TiN(111)/o-Hf0.5Zr0.5O2/TiN(111) capacitor with 5.6 excess O atoms/nm², added O atom (bonded to 4 Ti at 1.91 to 2.00 Å; 2.6 Å into the electrode from the electrode's outer plane that the polarization points towards) at interstitial O (2.6 Å into the electrode from the electrode's outer plane that the polarization points towards) in a stack
functional: PBEsol ΔSCF on r²SCAN geometries
remark: atoms' shifts narrowly missed their lab check; one small model of the interface; the oxide has a head-to-head domain wall
O 1s core-level binding energy referenced to EF and calibrated against one experimental peak: 530.44 eV

adsorbed CH3O layer on N-terminated ε-phase TaN(10-11), 1.12 nm² cell
functional: rev-vdW-DF2
remark: not checked against measurements
average formation energy ΔE_form per adsorbed species at 0.9 adsorbates/nm², with gaseous CH4, H2O and H2 as references: -1.16 eV
average formation energy ΔE_form per adsorbed species at 1.8 adsorbates/nm², with gaseous CH4, H2O and H2 as references: -1.15 eV
average formation energy ΔE_form per adsorbed species at 3.6 adsorbates/nm², with gaseous CH4, H2O and H2 as references: -1.13 eV
average formation energy ΔE_form per adsorbed species at 5.4 adsorbates/nm², with gaseous CH4, H2O and H2 as references: -0.98 eV
average formation energy ΔE_form per adsorbed species at 6.3 adsorbates/nm², with gaseous CH4, H2O and H2 as references: -0.89 eV
average formation energy ΔE_form per adsorbed species at 7.1 adsorbates/nm², with gaseous CH4, H2O and H2 as references: -0.80 eV

gaseous Ru(C2H4), name: (ethylene)ruthenium
functional: binary-encounter-Bethe (BEB) theory on Hartree-Fock orbitals with an ωB97M-V threshold
remark: not checked against measurements; Hartree-Fock's electronic state may differ from DFT's
electron-impact total ionization cross section (TICS) at 50 eV: 12.6 Å²
electron-impact total ionization cross section (TICS) at 70 eV: 12.9 Å²
electron-impact total ionization cross section (TICS) at 100 eV: 12.4 Å²
electron-impact total ionization cross section (TICS) at 200 eV: 9.78 Å²
electron-impact total ionization cross section (TICS) at 500 eV: 5.74 Å²
electron-impact total ionization cross section (TICS) at 1000 eV: 3.48 Å²

SiClN(CH3)2* dissociation to SiN(CH3)2* + Cl* on the Ti5Si3(0001) surface exposing both Si and Ti
functional: rev-vdW-DF2
remark: this method missed its lab check; the program warned about an electronic state
activation barrier relative to the adsorbed reactant: 1.21 eV

Cu3Al (Pmmn), 0.2 at.% excess Cu, with the a axis shorter than b
functional: RPBE + transition-state theory with r²SCAN vibrations
remark: the same calculation in r2SCAN missed its lab check on diffusion in compounds; leaves out a mechanism that could be faster; a lower path may exist
Ea(Cu, ∥ c, 300 °C) for net transport, non-tracer: 1.68 eV
log10 of the mass-transport (non-tracer) diffusion coefficient of Cu along the c axis in cm²/s at 100 °C: -23.7
log10 of the mass-transport (non-tracer) diffusion coefficient of Cu along the c axis in cm²/s at 300 °C: -15.7
log10 of the mass-transport (non-tracer) diffusion coefficient of Cu along the c axis in cm²/s at 400 °C: -13.5

organosilicate glass (SiCOH) with one methyl group to three Si (modelled as Si30C10O55H30), one Cl2 molecule
functional: r²SCAN+rVV10
remark: not checked against measurements; the glass is a bond-switching model
insertion energy at the most favorable site (from the gas phase, negative when bound, median across 5 cells): -0.51 eV
ΔE_sol with ZPE (most stable site, relative to the free gas, < 0 if bound, median of 5 cells): -0.49 eV

reactant adduct in the vapor-phase ligand-exchange step MoO2F2 + AlCl3 → MoO2ClF + AlCl2F, singlet
functional: PBE0-D3(BJ)//ωB97X-D3(BJ)
remark: not checked against measurements
enthalpy at 298 K with respect to the infinitely separated reactants: -101.8 kJ/mol

amorphous In-Ga oxide (In:Ga = 1:5), Ga atom (neighbours O at 1.82, 1.84, 1.85 and 1.85 Å; nearest metal Ga at 3.01 Å; 4.63 Å from the defect) at an O vacancy (charge +1; the missing O was bonded to 1 In and 2 Ga; nearest metals Ga at 1.9 Å, In at 2.2 Å, Ga at 2.4 Å, Ga at 3.4 Å and Ga at 3.7 Å)
functional: HSE06 on r²SCAN geometries
remark: a learned potential made the glass; this form is never the stable one in HSE06
s-projected atomic spin population (PAW sphere): 0.003 electrons
p-orbital spin population in the atom's PAW sphere: 0.002 electrons
d-orbital spin population in the atom's PAW sphere: 0.001 electrons

the gas-phase dissociative ionization e⁻ + Rh(CO)2 → Rh(CO) + CO⁺ + 2 e⁻
functional: CCSD(T)//ωB97X-D3(BJ)
remark: not checked against measurements
thermochemical threshold Eth(0 K): 15.47 eV

H-covered (000-1) surface of 4H-SiC, reaction AlCH3(g) + H* → AlH(CH3)* (insertion in a surface bond) at a surface C atom, 0.98 nm² cell
functional: HSE06-D3(BJ)//r²SCAN+rVV10
remark: not checked against measurements
activation barrier relative to the adsorbed state: 1.87 eV
transition-state energy relative to the separated reactants: 1.43 eV
barrier for the reverse reaction: 3.31 eV
maximum uphill energy along the reaction pathway, from any state to any later one: 1.87 eV

hydroxylated tetragonal SrTiO3(001), SrO-ended, with 3.3 OH that bridge two Sr and 3.3 lattice OH per nm², etch step HF(g) → F (on 2 Sr) + H (on 1 OH) (HF splitting its H-F bond, starting over Sr and O), 1.21 nm² cell
functional: r²SCAN+rVV10
remark: the surface is metastable, as it has a lower form
zero-point energy correction to the reaction energy, from separated reactants to product: 0.10 eV

non-crystalline In-Ga oxide of metal composition In:Ga = 2:1, O atom (bonded to 4 In; 2.89 Å from the defect) at interstitial H (charge -1; as a hydroxyl; nearest metals Ga at 2.4 Å, In at 2.6 Å, In at 2.6 Å, Ga at 2.8 Å and In at 2.9 Å)
functional: r2SCAN meta-GGA
remark: not checked against measurements; a learned potential made the glass; metals trap two of the electrons, and in HSE06 such forms are almost never as stable as charge +1; without the cell's charged background, about 0.2 eV higher per unit of positive charge; with the core hole its sign may differ
O 1s binding energy shift without final-state effects, relative to the O average in the defect-free film: 0.11 eV
initial-state oxygen 1s core-electron binding energy minus that of the same atom without the defect: 0.01 eV

Ti(OMe)4 adsorbed on α-cristobalite SiO2(101) with 4.9 single silanols per nm², coverage 0.61 per nm², intact
functional: r²SCAN+rVV10
shortest hydrogen bond donated by surface O-H groups, H···O distance: 1.76 Å
largest adsorption-induced change in Ti-O bond length: 0.059 Å
largest adsorption-induced change in C-O bond length: 0.035 Å

bare CoSi2(111), ending in a Si-Co-Si trilayer, intact adsorbed CoCp(CO)2, coverage 0.91 per nm²
functional: r²SCAN on r²SCAN+rVV10 geometries
remark: partly dissociated, with a bond stretched by over 18%
Φ (with adsorbate): 4.17 eV

polar orthorhombic (Pca21) HfO2 with La on 3.12% of the cation sites, Sc on 3.12% of the cation sites and compensating vacancies on 1.56% of the O sites, stress-free, one quasi-random Hf30LaScO63 cell, uniform polarization reversal with the polar and spacer layers swapping roles
functional: DFT (PBEsol)
remark: the same calculation in r2SCAN+rVV10 missed its lab check; another path to the same state is lower; real films switch at far lower fields
intrinsic coercive field from the maximum slope of the switching path, forward: 16.5 MV/cm
intrinsic coercive field from max. dE/dP along the path, backward switching: 14.5 MV/cm

monoclinic (P21/c) HfO2 with La on 6.25% and Si on 3.12% of cation sites and compensating vacancies on 1.56% of O sites, stress-free, one quasi-random Hf29La2SiO63 cell
functional: r²SCAN+rVV10
mean Bader charge on La atoms: 2.14 e
mean Bader charge on Hf atoms: 2.72 e
mean Bader charge on Si atoms: 3.31 e
mean Bader charge on O atoms: -1.37 e

single Bi atom on suspended single-layer 1H-WSe2 with one V_Se in the top face
functional: RPBE on r²SCAN+rVV10 geometries
remark: the same calculation in r2SCAN+rVV10 missed its lab check
Eb at the lowest-energy site, relative to the free atom (positive = bound): 1.92 eV
relative energy of the permeation transition state (reference: isolated atom): 5.48 eV
energy at the global minimum site vs. adatom on the pristine sheet: -1.99 eV
transition-state energy of through-layer migration, adatom on the pristine layer as reference: 5.42 eV

dissociation of adsorbed N2O into adsorbed N2 and O on Ru(0001) at an EtCp precoverage of 1.9 nm⁻², 1.59 nm² cell
functional: harmonic transition-state theory on rev-vdW-DF2
remark: this method missed its lab check on clean surfaces' barriers; the barrier may be too high, as the path starts above the reactants' lowest state; the saddle has no imaginary mode on a rigid slab; the saddle is mainly another motion than the bond's breaking
log10 k_fwd (s⁻¹) at 200 °C: 7.0
log10 k_fwd (s⁻¹) at 300 °C: 8.1
log10 k_fwd (s⁻¹) at 400 °C: 8.8
log10 of the reverse rate coefficient in s⁻¹ per surface site at 300 °C, for unit coverages of the reacting species: -14.2
common logarithm of the reaction probability per surface collision from the gas phase at 300 °C, layer blocking not included: 0.0

Cu2O(100) with 5.6 bridging OH per nm² (a model of copper's native oxide), reaction C4H10O3P* + H2O → BuPO3H2 + OH* at a full inhibitor layer of butylphosphonic acid (bound by BuPO3H2 + OH* → PC4H10O3* + H2O; 5.6 per nm²), 1.43 nm² cell
functional: HSE06-D3(BJ)//r²SCAN+rVV10
remark: r2SCAN+rVV10 missed its lab check on layers' densities and losses; a higher saddle may lie on the way
activation energy from the adsorbed state: 1.39 eV
transition-state energy relative to the separated reactants: 1.26 eV

the gas-phase dissociative electron attachment e⁻ + SiCpCl2 → SiCpCl + Cl⁻
functional: ωB97M-V//ωB97X-D3(BJ)
remark: not checked against measurements
thermochemical threshold Eth(0 K): -1.17 eV

5-layer stack of WS2 in AbA BcB CaC AbA CaC stacking, sites lettered from the bottom, anions in capitals
functional: rev-vdW-DF2
remark: not checked against measurements
VBM relative to the vacuum level above: -5.347 eV
CBM vs. vacuum (top surface): -4.297 eV

F on O's site in amorphous InGaZnO4 of low density (5.24 g/cm³), at an O site originally bonded to Ga at 1.91 Å, Zn at 1.95 Å, In at 2.17 Å
functional: r2SCAN meta-GGA
remark: a learned potential made the glass; not checked against measurements; one site in one model
trap depth Ec − Et (−1/+1): -0.29 eV

diamond cubic Si, Ta on a lattice site, charge 0, spin 1/2, about D2d symmetry, nucleus: Si with 4 Si at 2.35 to 2.36 Å, 7.71 Å from the atom with the most spin, mean of 8 alike
functional: r²SCAN on HSE06 geometries
∫(ρ↑ − ρ↓) dV over the atom's Voronoi cell: 0.001 electrons

gas-phase ion-pair formation e⁻ + GaH2(NEtMe) → GaH(NEtMe)⁺ + H⁻ + e⁻
functional: ωB97M-V//ωB97X-D3(BJ)
remark: not checked against measurements
thermochemical threshold Eth(0 K): 8.97 eV